Calculated properties

formula; system; functional; remark; result
SiO2(101) (α-cristobalite) with 4.9 F nm⁻²; ligand transfer F* + BCl3 → Cl* + BFCl2, which hands Cl to a top Si atom (originally bonded to 3 O and 1 F), 1.63 nm^2 surface supercell; r²SCAN+rVV10; not checked against measurements; "reactant adsorption energy before reaction (negative means binding) -0.34 eV; reaction energy from the separated reactants to the separated products -0.07 eV; energy of the adsorbed product state with respect to the separated reactants -0.41 eV; E_des of the gaseous product 0.34 eV"
Si(110):H; "reaction Si2H6(g) + H* → Si2H5* + H2(g) (exchange with a surface group; the molecule's Si atom gives one of its own H atoms to the leaving group, and takes the surface's) at a surface Si atom, periodic surface cell, 1.25 nm²"; r²SCAN+rVV10; not checked against measurements; "reactant adsorption energy (negative if bound) -0.21 eV; reaction energy from separated reactants to separated products -0.23 eV; pre-desorption reaction energy, from separated reactants to adsorbed products -0.27 eV; product desorption energy 0.04 eV"